## GaN (space group P63mc), wurtzite-type, sheared along [0001] on (10-10) with the remaining stresses relaxed to zero
r2SCAN results
G (small strain): 97 GPa

## elementary step Al(CH2CHCH2)(C2H5)2* → Al(CH2CHCH2)(C2H5)* + C2H5* on NiAl(110) with mixed Al/Ni termination
harmonic transition-state theory on r2SCAN+rVV10//rev-vdW-DF2 results
remark: the same calculation in rev-vdW-DF2 missed its lab check on barriers
log10 of the forward rate constant in s⁻¹ at 200 °C: 7.9
log10 of the forward rate constant in s⁻¹ at 300 °C: 8.6
log10 of the forward rate constant in s⁻¹ at 400 °C: 9.2
300 °C reverse rate constant per site at unit coverages, log10(k/s⁻¹): 9.8
log10 of the reaction probability per incident gas molecule at 300 °C: 0.0

## B2 AlRu (space group Pm-3m), Be substituting for Ru (Be_Ru)
PBEsol results
remark: not checked against measurements
diagonal component of the isotropic elastic dipole tensor, P11 = P22 = P33 (positive for lattice expansion): -2.0 eV

## PtAl2 (space group Fm-3m), Pt-Al divacancy
r2SCAN results
remark: not checked against measurements
migration activation volume: -7.6 Å³
harmonic transition state theory (hTST) attempt frequency: 64 THz
magnitude of the imaginary frequency at the saddle point: 1.0 THz

## β-Si3N4(0001) with 6.0 NH2 and 6.0 NH per nm², Hf atom (in F5H5HfN3W; bonded to 3 N and F, and to 3 N of the surface) of the adsorbed product of the step Hf-N-H* + WF6 → Hf-N-WF5* + HF (earlier: HfCl4 binds at N-H and loses Cl as HCl, then NH3 replaces the grafted group's Cl with NH2, releasing HCl (three times)), coverage 0.67 per nm²
HSE06 ΔSCF on r2SCAN+rVV10 geometries results
remark: its lab check passed, but had no case like this; its calibration, in a metal, may not carry over; the product may have lower forms; less sure for a transition metal in a compound
Hf 4f7/2 core-electron binding energy (CEBE) from the adsorbate-free substrate's vacuum level on a scale anchored to one measured line: 19.85 eV

## low-density amorphous InGaZnO4 (5.53 g/cm³), In atom (neighbours O at 2.10, 2.11, 2.11, 2.15 and 2.23 Å; nearest metal Zn at 3.03 Å; 5.03 Å from the defect) at an O vacancy (charge +1; the missing O was bonded to 3 In and 1 Ga; nearest metals In at 1.8 Å, Ga at 2.0 Å, In at 2.5 Å, In at 2.6 Å and Zn at 3.2 Å)
LAK on r2SCAN geometries results
remark: a learned potential made the glass; this form is never the stable one in HSE06
s-like net spin within the atom's PAW radius: 0.005 electrons
atomic p spin population (PAW sphere): 0.003 electrons
d spin density integrated over the atom's PAW sphere: 0.001 electrons

## bare NiSi(010), in the setting Pnma, whose b is the shortest axis, Cl atom (in Cl3MoO; bonded to Mo, and to Ni of the surface; one of 2 alike) of reacted MoOCl4 (split into Cl3MoO (on Ni and Si) and Cl (on Si)), coverage 0.89 per nm²
PBEsol ΔSCF on r2SCAN+rVV10 geometries results
remark: its lab check passed, but had no case like this; the thin slab distorts; the surface is metastable, as it has a lower form; other products may be lower
Cl 2p3/2 binding energy (referenced to the Fermi level, calibrated to one measured line): 198.22 eV

## silicon (100)-(2×1) with a single chlorine on each dimer atom, etch step (*Si)SiCl3 + *Si-Cl → *Si-*Si + SiCl4(g), where the two that stay were already bonded before the step (SiCl4 leaving, with a neighbour's Cl; once the site has reacted with 2 HCl), 1.18 nm² slab cell
transition-state theory on HSE06-D3(BJ)//r2SCAN+rVV10 with a ωB97M-V cluster correction results
remark: r2SCAN+rVV10 missed its lab check on barriers; includes the strain of a crowded layer
log10 of the rate constant for crossing the barrier (in s⁻¹) at 25 °C: -14.7
log10 of the rate constant for crossing the barrier (in s⁻¹) at 250 °C: -2.5
log10 of the rate constant for crossing the barrier (in s⁻¹) at 600 °C: 3.9

## (100)-oriented Si0.5Ge0.5 in the 2×1 dimer reconstruction with one chemisorbed H at every dimer atom, C atom (in C12H15Ru; bonded to H and 2 C; one of 3 alike) of reacted (benzene)(1,3-cyclohexadiene)ruthenium (turned into C12H15Ru (with H from the slab, on Si)), coverage 0.82 × 10¹⁴ cm⁻²
HSE06 ΔSCF on r2SCAN+rVV10 geometries results
remark: not checked against measurements; one random arrangement of the alloy; other products may be lower; less sure, as electrons probably drifted into a level that the hole pulls down
core-level C 1s binding-energy shift (relative to C bonded to H, 2 C and Ru in gaseous Ru(C6H6)(chd), 1.41, 1.42 and 2.24 Å from its heavy neighbours): -0.80 eV

## gaseous MoMe2⁻, sextet, anion of: dimethylmolybdenum
ωB97X-D3(BJ) results
remark: a ground state's spin is unsure
centre-to-ligand Mo–C distance: 2.304 Å
C–Mo–C angle: 180 °

## bare ruthenium(0001), reaction HfCl4 → HfCl3* + Cl* at a full inhibitor layer of trimethylamine (bound by NMe3 → C3H8N* + ½ H2; 3.2 per nm²), less one molecule per cell,, in-plane cell area 1.57 nm²
r2SCAN+rVV10 results
remark: not checked against measurements
ETS − E(separated reactants): -2.11 eV
transition-state energy relative to the adsorbed state: 0.37 eV
transition-state destabilization by the inhibitor (positive if raised), inhibited minus uninhibited surface at their respective best sites: 0.70 eV
reaction energy with the products still adsorbed, referenced to the separated reactants: -2.36 eV

## W (space group Im-3m), C bound to a monovacancy, C coordination: 5 W, incl. E_f(vacancy), C source: CH4, H2 released
r2SCAN results
remark: not checked against measurements
energy of solution ΔE_sol (ZPE not included): 4.84 eV
ZPE-corrected solution energy: 4.28 eV

## Sn-substituted perovskite CaTiO3 (3 Sn on Ti sites per 8 formula units), P1, one SQS, σij = 0, pseudocubic frame with a ≤ b ≤ c
PBEsol results
remark: the same calculation in PBEsol on the r2SCAN+rVV10 structure missed its lab check
ε∞,aa: 5.27
relative permittivity at optical frequencies for E ∥ b: 5.28
cc component of the high-frequency dielectric tensor ε∞: 5.19

## cubic BP, H interstitial (H_i), 1×10²⁰ cm⁻³ of defects in the -1 charge state, neglecting phonon-carrier scattering
r2SCAN + T-matrix and Boltzmann transport results
remark: this method missed its lab check on dopants that give free carriers
relative lowering of the 300 K lattice thermal conductivity: 38 %
increase in inverse thermal conductivity at room temperature: 1.3 m K/kW

## O in place of N at the 180° domain wall on (10-10) in wurtzite AlN, the zigzag inversion boundary IDB*, charge +1, one defect per 93 Å² of wall
r2SCAN+rVV10 results
remark: not checked against measurements; uncorrected for its images' field, which can attract the wall
Eb to the domain wall (positive if attractive): 0.135 eV
abs(ΔE) between the two domains: 0.000 eV

## hydroxylated monoclinic HfO2(-111), with 2.3 terminal OH and 2.3 bridging OH per nm², band of the bend of OH bonded to two Hf (the higher in wavenumber of 2 such; 2 modes per cell) at the reacting site before the step O-H* + HfCl4 → O-HfCl3* + HCl, 1.3 nm² cell
rev-vdW-DF2 results
remark: such values missed their lab check in r2SCAN+rVV10
intensity-weighted mean harmonic frequency: 1075 cm⁻¹

## Au (space group Fm-3m), Ta solute–vacancy exchange jump into a neighboring Au site, hop length 2.92 Å, hop vector (0, 0.5, 0.5) in units of the lattice vectors a, b, c
RPBE results
remark: not checked against measurements; may depend on the cell's size
forward hop barrier: 1.29 eV

## free-standing 1T-SnS2 monolayer with Pb at the Sn site
dielectric-dependent range-separated hybrid r2SCAN results
remark: the defect holds the carrier little better than the perfect sheet does; one charge is never the lowest in HSE06 (negative U); such values missed their lab check
charge-state transition level (1+/0) referenced to the VBM: 0.22 eV
charge-state transition level (1+/0) under the CBM: 3.36 eV
(+1/0) transition level referenced to vacuum: -7.80 eV

## M-phase (P21/c) ZrO2 (100) film with 6 layers of metal ions and vacuum on both sides, 1 O removed per 28 Å² of each surface, with 2 Cl added in place of each
HSE06 on r2SCAN+rVV10 geometries results
remark: not checked against measurements; the k-mesh can miss a band edge
energy from the valence band maximum to the vacuum level (average of both surfaces): 8.47 eV
mean of the top- and bottom-surface EAs: 4.29 eV
theoretical bandgap energy (counting any surface states): 4.18 eV

## reaction NH* → H* + N* on Mo/Si-terminated tetragonal MoSi2(110)
r2SCAN+rVV10//rev-vdW-DF2 results
remark: not checked against measurements
reaction energy at infinite separation of the adsorbed species: 0.12 eV

## 2×1-reconstructed Ge(001), otherwise H-terminated, reaction PH3(g) → PH2* + H* (dissociative adsorption; PH2 goes to the Ge atom and H to the Sn atom) at the two atoms of one dimer (bare Ge and bare Sn), in-plane supercell area 2.56 nm²
transition-state theory on HSE06-D3(BJ)//r2SCAN+rVV10 with a ωB97M-V cluster correction results
remark: r2SCAN+rVV10 missed its lab check on barriers
log10 of the number of barrier crossings per second per free site from the gas at 1 Torr, 300 °C: -0.9
log10 of the number of barrier crossings per second per free site from the gas at 1 Torr, 400 °C: -0.4
log10 of the number of barrier crossings per second per free site from the gas at 1 Torr, 500 °C: -0.1
log₁₀ of the first-order rate constant for reaction from the adsorbed state, in s⁻¹, at 300 °C: 1.1
log₁₀ of the first-order rate constant for reaction from the adsorbed state, in s⁻¹, at 400 °C: 2.7
log₁₀ of the first-order rate constant for reaction from the adsorbed state, in s⁻¹, at 500 °C: 4.0

## RuAl(001)/BaTiO3(001)/RuAl(001) capacitor (P4mm film, Ru-terminated electrodes) under short-circuit boundary conditions, 17 cation planes with TiO2 outermost, RuAl (structure type CsCl) strained to the film's in-plane cell, sharp-interface monodomain model
LDA on r2SCAN+rVV10 geometries results
remark: not checked against measurements; the electrode is strained by up to 5.9%; carriers spilled into the film in r2SCAN+rVV10, so barriers and fields reflect a pinned band edge, not the interface
out-of-plane electric field in the film (negative when opposite to the polarization): -1.9 MV/cm

## the reaction BN* → B* + N* on Si-terminated PtSi(011) (axes b < a < c)
r2SCAN+rVV10//rev-vdW-DF2 results
remark: the same calculation in rev-vdW-DF2 missed its lab check; the surface itself rearranges; the barrier may be far too high, as the path may not begin at the reactant's lowest pose
activation energy from the adsorbed reactant: 2.75 eV

## gas-phase dissociation Ge(OH)(dmap)⁻ (rearranged) → Ge(dmap) + OH⁻, dmap: 1-dimethylamino-2-propoxo
ωB97M-V//ωB97X-D3(BJ) results
remark: not checked against measurements; the ion is at best metastable; a dipole-bound anion wouldn't show in this basis
0 K dissociation energy: 2.39 eV

## bare Cu(111), bis(ethylcyclopentadienyl)ruthenium adsorbed on a full inhibitor layer of diethyl sulfide (bound by Et2S → C4H9S* + ½ H2; 2.7 per nm²), 1.48 nm² cell, gas at 10 Pa
transition-state theory on rev-vdW-DF2//r2SCAN+rVV10 results
remark: not checked against measurements; with estimated vibrations
log10(equilibrium coverage) of the molecularly adsorbed species at 250 °C, as a fraction of sites and with reactions neglected: -9.5

## the aqueous oxidation of the Si-Ge bond of Si(GeH3)2F-GeH3 (a cluster model of SiGe) by HO2⁻, 3 further explicit waters, etchant at 1 mol/L, multistep oxidation
ωB97M-V/C-PCM//B3LYP-D4 results
remark: this method missed its lab check; the change with temperature is unreliable; rough, as its top isn't a saddle; ωB97M-V's barriers for Ge and SiGe are far above those from measured etch rates
log10 of the pseudo-first-order Eyring rate constant per bond in s⁻¹ at 80 °C and 1 mol/L etchant: 4.1

## Si-N bond scission by aqueous H3PO4 in Si(NH2)2F-N(SiH3)2 (a model cluster for Si3N4), 3 added explicit waters, c(etchant) = 1 mol/L, along the associative path
LC-ωPBE-D3(BJ)/SMD//B3LYP-D4 results
remark: this method missed its lab check
free energy of the pre-reaction complex with respect to the isolated reactants at 25 °C: 5.8 kJ/mol
Gibbs free energy of the first transition state (Si-O bond formation) relative to the separated reactants at 25 °C: 19.3 kJ/mol
Gibbs free energy of the first intermediate (adduct) relative to the separated reactants at 25 °C: -17.6 kJ/mol
relative Gibbs energy of TS2 (2 H transfers, 25 °C, separated reactants = 0): -7.0 kJ/mol
Gibbs free energy of the second intermediate (adduct) relative to the separated reactants at 25 °C: -47.3 kJ/mol
G(TS3, Si-O forming) − G(separated reactants) at 25 °C: -41.6 kJ/mol

## Ni (space group Fm-3m), Cu_Ni at the 1/2⟨110⟩ edge dislocation, b = 1/2⟨110⟩, ξ ∥ ⟨112⟩, (111) glide plane, defect repeated periodically every 8.7 Å along the line
RPBE results
shortest interatomic distance to Cu in the bulk crystal: 2.53 Å
Löwdin atomic charge on Cu (bulk): 0.38 e
Hirshfeld magnetic moment of Cu in the bulk: 0.01 Bohr magnetons

## CH2 adsorbed on the amorphous Al2O3 surface carrying 7.2 OH per square nanometre, molecular adsorption, coverage 0.90 nm⁻²
r2SCAN+rVV10 results
remark: one small patch, and a learned potential made the glass; the surface is metastable, as it has a lower form; at best metastable, as a reacted form is lower in r2SCAN+rVV10; a bond of the surface opens
distortion energy of the surface on adsorption: 2.90 eV
energy cost of distorting the adsorbate from its free geometry to its adsorbed geometry: 0.30 eV
interaction energy of the strained adsorbate and surface in the distortion/interaction analysis: -5.58 eV
nonlocal correlation contribution to the adsorption energy (dispersion): -0.19 eV
change in vibrational zero-point energy (ZPE) due to adsorption: 0.27 eV
highest adsorbate harmonic frequency: 3061 cm⁻¹

## an adlayer of atomic N on Co/Si-terminated CoSi2(110), 1.21 nm² cell
optB88-vdW//rev-vdW-DF2 results
remark: not checked against measurements; the surface itself rearranges; lies above a mixture of thinner and denser layers in rev-vdW-DF2; may be far too high, as forms that rebuild the surface were set aside
adsorbate formation energy averaged over the layer, 9.9 nm⁻², with the chemical potential set by N2(g): -0.52 eV
adsorbate formation energy averaged over the layer, 13.2 nm⁻², with the chemical potential set by N2(g): -0.53 eV

## N on O's site in amorphous In-Ga-Zn oxide (In:Ga:Zn = 1:1:2), mean over sites
DD-PBE0 results
remark: a learned potential made the glass; not checked against measurements, and a related check on crystals missed
O vacancy filling energy relative to ½N2 (q = 0 empty, q = -1 filled, EF at the CBM, negative if exothermic): -0.19 eV
O vacancy filling energy relative to ½N2 (q = +2 empty, q = -1 filled, EF at the CBM, negative if exothermic): -1.49 eV

## monoclinic Ga2O3, defect pair of a H interstitial and Fe substituting for Ga (H_i–Fe_Ga), charge +1, spin 5/2, on the Ga site with 6 O at a mean 2.00 Å, about Cs symmetry, nucleus: Fe with 6 O at 1.92 to 2.16 Å, part of the defect and with the most spin
r2SCAN on HSE06 geometries results
remark: transition-metal guests' couplings missed their lab check; the orbital term is left out, and may be large
isotropic hyperfine constant a of iron-57: -15.8 MHz
anisotropic ⁵⁷Fe hyperfine coupling constant b (A∥ = a + 2b): -0.17 MHz